Calculated properties

We ran r2SCAN on the (013) surface of Ti4Sn (Imma) and found that its WF is 3.83 eV.
We ran r2SCAN on Tl2LaBr5 (Pnma) and found that its volume is 33.5 Å³ per atom.
When Mg3AlN (Pm-3m, cubic) is calculated with the RPA on the bulk modulus (on r²SCAN's orbitals), the B_RPA is 76.8 GPa.
We ran the RPA on formation and cohesion (on r²SCAN's orbitals) on As2Te2S (R-3m) and found that its formation energy from exact exchange plus RPA correlation (EXX+RPA) is -0.03 eV atom⁻¹ and its atomisation energy per atom within the random phase approximation (RPA) is 2.59 eV atom⁻¹.
We ran the RPA on formation and cohesion (on r²SCAN's orbitals) on Zr2Se3 (C2/m, monoclinic) (remark: from hcp Zr) and found that its formation energy from exact exchange plus RPA correlation (EXX+RPA) is -1.53 eV atom⁻¹.
We ran r2SCAN on LiScGe (P4/nmm, tetragonal) and found that its net magnetic moment μ is 0.00 μB per atom.
When KBiTe2 (R-3m, rhombohedral) is calculated with r²SCAN+rVV10, the net magnetic moment μ is 0.00 μB per atom.
We ran r2SCAN on stannite-type Cu2CoGeSe4 and found that its maximum on-site magnetic moment is 2.27 μB, its Js is 0.00 T and its FM stabilisation energy against the most favourable competing order is -37 meV per magnetic atom.
We ran r²SCAN+U on MnSn(PO4)2 (C2/m, monoclinic) and found that its density is 4.19 g/cm^3 and its E_compound − E_competing phases is 3 meV per atom.
When KLiCdO2 (C2/m, monoclinic) is calculated with r2SCAN, the B0 is 54 GPa.
We ran r²SCAN+U on Li3V5O10 (P1) and found that its B0 is 98 GPa.
When the (211) surface of TaOs3 (Pm-3m) is calculated with r2SCAN, the specific surface energy is 3.27 J/m².
When YSc3O6 (Ia-3, cubic) is calculated with r2SCAN, the E_form is -3.83 eV atom⁻¹.
We ran r²SCAN+DMFT at 600 K with a fixed double counting, paramagnetic on Ta2GaN (P63/mmc) and found that its DMFT bandgap Eg in the PM phase is 0.0 eV, its effective mass enhancement from dynamical mean-field theory is 1.10, its coefficient of the T-linear electronic heat capacity per formula unit in DMFT is 3.1 mJ/(mol K²), its largest equal-time local moment along one axis in DMFT is 1.63 μB and its DMFT long-time local moment along one axis in the paramagnetic state, maximum over sites is 0.00 μB.
As measured, CaMgSiO4 (Pnma) has a formation enthalpy of -528.7 kcal/mol (monticellite, single crystal, 298 K). When monticellite (calcium magnesium orthosilicate) (Pnma, orthorhombic) is calculated with r2SCAN, the E_form is -3.22 eV atom⁻¹.
We ran r2SCAN on Ti4Ir3 (P-1, triclinic) and found that its rigidity modulus is 82.8 GPa and its Young's modulus is 221 GPa.